compound & symmetry & system & method & remark & result \\
\hline
Mg2CdPbO4 & P4mm & - & rev-vdW-DF2 & doubtful: the gap is so narrow that the bands may be inverted & harmonic mean of the directional hole effective masses 1.282 m_0 \\
rhombohedral ordered Mg$_{0.4}$Zn$_{0.6}$O & #166 & -1% strain applied along the [11$\bar{2}$0] axis & PBE & - & harmonic mean of the directional hole effective masses 1.206 m_0; strain energy 0.738 meV atom⁻¹; uniaxial stress (tension positive) -2.240 GPa \\
SnO & - & atomically thin sheet, uniaxial strain ε$_{yy}$ = +1%, y in-plane and ⊥ shortest lattice vector & rSCAN & doubtful: it relaxed to a cell whose proportions differ from the given one's by over 8% & harmonic mean of the directional hole effective masses 1.107 m_0; strain energy 0.084 meV atom⁻¹; uniaxial membrane stress (negative in compression) 0.058 N/m \\
orthorhombic Ag$_2$CdSiSe$_4$ & #39 & - & PBEsol & doubtful & harmonic mean of the directional hole effective masses 0.193 m_0 \\
rhombohedral BiAlO$_3$ & #160 & biaxial ε$_∥$ = +1.5%, (0001) plane & PBEsol & - & harmonic mean of the directional hole effective masses 1.392 m_0; strain energy 5.411 meV atom⁻¹; mean biaxial stress (tension positive) 5.221 GPa \\
monoclinic ordered Mg$_{0.125}$Zn$_{0.875}$O & #6 & under uniaxial strain of +1.6% in the [010] direction, other dimensions fixed & r2SCAN+D3(BJ) & - & harmonic mean of the directional hole effective masses 0.661 m_0 \\
half-Heusler NbFeSb & - & - & PBEsol & - & harmonic mean of the directional hole effective masses 0.929 m_0; VRH shear modulus G 87.20 GPa; Young's modulus (Voigt–Reuss–Hill average) 225.9 GPa; elastic stiffness c11 341.7 GPa; elastic stiffness c12 105.4 GPa \\
monoclinic LiPSe$_2$ & #9 & - & PBE+D3 & - & harmonic mean of the directional hole effective masses 0.574 m_0 \\